Simulation summary

Compound	Functional	Base-10 logarithm of the contact resistivity in Ω·cm²
P for Si in plane 5 (site 1, with 4 Si as neighbours) at a contact of amorphous Ti0.33Si0.67 on Si, sample 1	a tunnelling model on r2SCAN (VASP, relaxed, k points: 4)	-9.54
B_Si at the a-Ti0.50Si0.50/Si contact (plane 4, site 3, 4 Si neighbours, sample 6)	a tunnelling model on HSE06 + SOC	-9.21
S dopant occupying the Ge position surrounded by 7 Ti and 2 Si within amorphous Ti0.62(Si,Ge)0.38 in contact with Si0.5Ge0.5 (site 6 of sample 4)	a tunnelling model on HSE06 + SOC	-8.69
substitutional As on Ge site 5 (3 Ti, 2 Ge and 1 Si neighbors) in the amorphous Ti0.33(Si,Ge)0.67 contact film on Si0.5Ge0.5 (sample 4)	a tunnelling model on HSE06 + SOC	-9.03
As_Si at the a-Ti0.50Si0.50/Si contact (plane 2, site 1, 4 Si neighbours, sample 1)	a tunnelling model on HSE06 + SOC	-9.34
Ga for Ge in plane 3 (site 3, with 2 Ge and 2 Si as neighbours) at a contact of amorphous Ti0.50(Si,Ge)0.50 on Si0.5Ge0.5, sample 10	a tunnelling model on r2SCAN (VASP, relaxed)	-9.17
interstitial P in the amorphous film of an a-Ti0.50(Si,Ge)0.50/Si0.5Ge0.5 contact (site 1, 1 Ti, 2 Ge and 4 Si neighbors, sample 14)	a tunnelling model on HSE06 + SOC	-8.75